Simulation summary

We ran r²SCAN on Y4SnTe4 [C2/m] (+0.75% biaxial strain in the (100) plane) and found that its theoretical band gap is 0.0 eV.